DFT results

According to optB88-vdW//rev-vdW-DF2, the reaction N2H4* → 2 NH2* on Ru(0001) precovered with 1.3 chd per nm² (1.59 nm² cell, chd: 1,3-cyclohexadiene) (remark: the same calculation in rev-vdW-DF2 missed its lab check on clean surfaces' barriers; the search may have missed a lower arrangement of the layer; any barrier to entering the layer is left out) has an ETS relative to the gas-phase reactant of -1.11 eV.